Computed values

MgTi₂O₂(PO₄)₂ in P2₁/c, No. 14, Al incorporated on the Ti sublattice, under the most favorable growth conditions for the defect by r2SCAN with HSE06 band edges => E_form (EF at midgap) 1.15 eV